ZrTiO4 (space group P21212), (010) surface, 10.3 Å film; PBE+D2 (remark: doubtful: it includes the strain energy of another functional's geometry); surface energy per unit area 1.33 J/m^2
InAlSbBi (space group R3m, #160), (11-20) surface, 4.6 Å thick film; PBE+D3(BJ); surface energy per unit area 0.50 J/m^2